Crystal, Symmetry, Case, Theory, Result
4H-SiC, P63mc, "Pd on Si's site, on the 2b site with 4 C neighbours at a mean 1.89 Å", DD-RSH-CAM, "closest palladium–carbon distance, charge state -1 2.08 angstrom; magnitude of the Pd displacement from its lattice site for defect charge -1 0.01 angstrom; closest palladium–carbon distance, charge state -2 2.09 angstrom; magnitude of the Pd displacement from its lattice site for defect charge -2 0.03 angstrom"
diamond (C), -, substitutional Pd dopant, r²SCAN, "closest palladium–carbon distance, charge state -2 1.85 angstrom; magnitude of the Pd displacement from its lattice site for defect charge -2 0.13 angstrom"